Calculated properties

* Ta substituting for Ti at the (131) twin boundary in C54 TiSi2, substituting on the most compressed Ti site, one solute atom per 0.73 nm², with a the shortest axis and c the longest: r²SCAN (remark: not checked against measurements) ΔE<sub>seg</sub> from a substitutional site in bulk TiSi<sub>2</sub> (negative = attractive) 0.13 eV
* Si0.5Ge0.5(100)-(2×1), with one Cl on each dimer atom, surface Cl atom (bonded to Ge, and to Ga of the adsorbate; 0.2 Å above the adsorbate-free surface's top heavy atom) beside reacted GaMe3 (split into C2H6ClGa (with Cl from the slab, on Cl) and CH3 (on Ge)), coverage 0.82 per nm²: HSE06 ΔSCF on r²SCAN+rVV10 geometries (remark: its lab check passed, but had no case like this; one random arrangement of the alloy; other products may be lower) Cl 2p3/2 binding energy (referenced to the vacuum level of the adsorbate-free surface, calibrated to one measured line) 204.81 eV
* isolated Zr adatom on Rh(110): transition-state theory on RPBE with PBEsol's prefactor (remark: the same calculation in r2SCAN+rVV10 missed its lab check on barriers; the adatom is metastable, as it's lower once it enters or rearranges the surface) per-path rate constant for hopping in the direction with the second-lowest barrier at 25 °C 9.2e-12 s⁻¹, per-path rate constant for hopping in the direction with the second-lowest barrier at 100 °C 4.2e-07 s⁻¹, per-path rate constant for hopping in the direction with the second-lowest barrier at 250 °C 0.084 s⁻¹, per-path rate constant for hopping in the direction with the second-lowest barrier at 400 °C 73 s⁻¹
* bare ruthenium (0001) substrate, band of the symmetric C-H stretch of CH3 bonded to C (2 modes per cell) at the reacting site after the step ZnEt* → Zn* + Et* (earlier: ZnEt2 dissociates at its bond to Et), 1.0 nm² cell: GGA-PBEsol (remark: the product may have lower forms) mean length of the bonds involved in the stretch 1.106 angstrom
* a-In–Ga–Zn–O with cation ratio In:Ga:Zn = 2:1:3, O atom (bonded to 1 In, 1 Ga and 1 Zn; 3.98 Å from the defect) at interstitial H (charge +1; as a hydroxyl; nearest metals Zn at 2.4 Å, In at 2.7 Å, In at 2.7 Å, Zn at 2.9 Å and Zn at 3.0 Å): r²SCAN (remark: such values missed their lab check; a learned potential made the glass) C_Q (e²qQ/h) of ¹⁷O 4.66 MHz, electric-field-gradient (EFG) asymmetry η 0.40
* homogeneous gas-phase silylation step VCl<sub>4</sub> + SiH<sub>2</sub>Cl<sub>2</sub> → V(SiHCl<sub>2</sub>)Cl<sub>3</sub> + HCl: ωB97M-V//ωB97X-D3(BJ) (remark: not checked against measurements; spin-contaminated) Δ‡H at 298 K (doublet PES, referenced to separated reactants) 157.4 kJ mol⁻¹
* an extra O atom in amorphous W64B20N16, mean over cells, without zero-point energy: r²SCAN (remark: not checked against measurements; a most stable site has a host atom moved to another place, and a lower one may have been missed; a learned potential made the glass) incorporation energy per atom at the most stable site (triplet O<sub>2</sub> gas reference) -2.69 eV
* TiAlN2 in I41/amd, In migration by the vacancy mechanism, an ordered alloy, on N's site, paired with a vacancy of N: RPBE on r²SCAN geometries (remark: not checked against measurements; an upper bound; activation energies built on it missed their lab check) migration energy along [010] 3.16 eV, E<sub>m</sub> (3D), upper bound 3.19 eV, highest saddle-point energy for solute jumps, relative to the most stable solute–vacancy pair 1.59 eV
* (101)-oriented alpha-cristobalite SiO<sub>2</sub> with a silanol number of 4.9 OH/nm2 (all single silanols), reaction O-H* + B(OiPr)3 → O-B(OiPr)2* + iPrOH (first ligand exchange), 1.63 nm² cell: r²SCAN+rVV10 ε<sub>HOMO</sub> of the starting slab relative to the vacuum level -8.31 eV, pre-reaction slab LUMO (vs. vacuum) -1.59 eV, change in outward dipole moment per cell from the initial surface to the transition state 0.44 e Å
* amorphous In-Ga-Zn oxide (In:Ga:Zn = 3:1:1), O atom (bonded to 3 In; to 4 In without the defect; 3.74 Å from the defect) at interstitial H (charge -1; as a hydroxyl; nearest metals Zn at 2.3 Å, In at 2.5 Å, Zn at 2.5 Å, In at 2.7 Å and In at 3.0 Å): HSE06 on r²SCAN geometries (remark: such values missed their lab check; a learned potential made the glass; metals trap two of the electrons, and in HSE06 such forms are almost never as stable as charge +1) C_Q (e²qQ/h) of ¹⁷O 4.62 MHz
* zinc-blende CdTe, Ge at the Cd position (Ge<sub>Cd</sub>), net spin 1 μB at charge +1 and 0 μB at charge 0: DD-r²SCAN configuration coordinate displacement ΔQ for the +1/0 transition 3.82 amu^½ Å, largest single-atom relaxation between charge states +1 and 0 0.13 angstrom
* amorphous indium zinc oxide with an atomic In:Zn ratio of 2:1, O atom (bonded to 1 In and 3 Zn; 3.11 Å from the defect) at an O vacancy (charge +2; the missing O was bonded to 1 In and 3 Zn; nearest metals Zn at 1.9 Å, Zn at 2.3 Å, Zn at 2.4 Å, In at 2.5 Å and In at 3.3 Å): r²SCAN (remark: such values missed their lab check; a learned potential made the glass) C_Q (e²qQ/h) of ¹⁷O 2.74 MHz, electric-field-gradient (EFG) asymmetry η 0.42